Calculated properties

IrNi2PtTi2Tl2 (P-4m2)
functional: PET-OMat-S (machine-learned potential)
minimum optical phonon frequency ω_min at the Γ point (imaginary modes negative): -62.99 cm⁻¹

AgPd2Sr2 (Immm)
functional: PET-OMAD-S (machine-learned potential)
minimum optical phonon frequency ω_min at the Γ point (imaginary modes negative): 71.96 cm⁻¹

CaRh3Si2 (P6/mmm)
functional: HSE06 hybrid DFT
minimum optical phonon frequency ω_min at the Γ point (imaginary modes negative): 95.06 cm⁻¹

Ti3Mo2Cu (P4/mmm)
functional: EAM (force field)
minimum optical phonon frequency ω_min at the Γ point (imaginary modes negative): 116.6 cm⁻¹

Co2RhSc4Zn (R-3m)
functional: PET-OMat-S (machine-learned potential)
minimum optical phonon frequency ω_min at the Γ point (imaginary modes negative): 91.60 cm⁻¹

TiMo4Ru (C2/m)
functional: PET-OMat-S (machine-learned potential)
minimum optical phonon frequency ω_min at the Γ point (imaginary modes negative): 122.8 cm⁻¹

InBi2Se4 (Pbam)
functional: MACE-MPA-0 (machine-learned potential)
remark: doubtful: it relaxed to a cell whose proportions differ from the given one's by over 8%
minimum optical phonon frequency ω_min at the Γ point (imaginary modes negative): 26.24 cm⁻¹

Fe3Pt (Immm)
functional: PET-OMat-S (machine-learned potential)
minimum optical phonon frequency ω_min at the Γ point (imaginary modes negative): 97.61 cm⁻¹

Ru5CoPd3Pt (Pmm2)
functional: MACE-MPA-0 (machine-learned potential)
minimum optical phonon frequency ω_min at the Γ point (imaginary modes negative): 56.99 cm⁻¹

Fe6Ge4HfSi2 (P6/mmm)
functional: PET-OMat-S (machine-learned potential)
minimum optical phonon frequency ω_min at the Γ point (imaginary modes negative): 85.41 cm⁻¹

FeMn2TiO6 (R3)
functional: GGA-PBEsol
minimum optical phonon frequency ω_min at the Γ point (imaginary modes negative): 168.0 cm⁻¹

ordered CdS0.75Te0.25 (Cmmm)
functional: PET-MAD-S 1.6 (machine-learned potential)
minimum optical phonon frequency ω_min at the Γ point (imaginary modes negative): 21.08 cm⁻¹

Co2Ni4PdRu (P-4m2)
functional: SevenNet-l3i5 (machine-learned potential)
minimum optical phonon frequency ω_min at the Γ point (imaginary modes negative): 107.8 cm⁻¹

IrRu4Ag (P3m1)
functional: GGA-PBEsol
minimum optical phonon frequency ω_min at the Γ point (imaginary modes negative): 56.54 cm⁻¹

ordered Mg0.25Cd0.5Hg0.25Te (P3m1)
functional: GGA-PBEsol
minimum optical phonon frequency ω_min at the Γ point (imaginary modes negative): 18.38 cm⁻¹

Al3Ni (Pmmm)
functional: EAM (force field)
minimum optical phonon frequency ω_min at the Γ point (imaginary modes negative): 156.7 cm⁻¹

Co4TaTi3 (R-3m)
functional: PET-OMat-S (machine-learned potential)
minimum optical phonon frequency ω_min at the Γ point (imaginary modes negative): 84.58 cm⁻¹

GaRh2U2 (P4/mbm)
functional: PET-OMat-S (machine-learned potential)
minimum optical phonon frequency ω_min at the Γ point (imaginary modes negative): 59.78 cm⁻¹

Cu4N12OSb6 (I-43m)
functional: MACE-MPA-0 (machine-learned potential)
minimum optical phonon frequency ω_min at the Γ point (imaginary modes negative): -98.60 cm⁻¹

TaNbCr2Mo2 (Imm2)
functional: PET-OMat-S (machine-learned potential)
minimum optical phonon frequency ω_min at the Γ point (imaginary modes negative): 117.1 cm⁻¹

CuIrMg2O6 (R3)
functional: PET-OMat-S (machine-learned potential)
minimum optical phonon frequency ω_min at the Γ point (imaginary modes negative): 155.9 cm⁻¹

CoH6KZn (P312)
functional: GGA-PBEsol
minimum optical phonon frequency ω_min at the Γ point (imaginary modes negative): 85.86 cm⁻¹
average electronic part of the relative permittivity: 4.332
n_avg (long-wavelength limit, mean over directions): 2.081

ordered Ge0.75Si0.25 (P21/m), biaxial ε_∥ = -1%, (001) plane
functional: r2SCAN meta-GGA
minimum optical phonon frequency ω_min at the Γ point (imaginary modes negative): 52.48 cm⁻¹

ordered Ta0.5Nb0.5As (Imm2)
functional: r2SCAN meta-GGA
minimum optical phonon frequency ω_min at the Γ point (imaginary modes negative): 132.6 cm⁻¹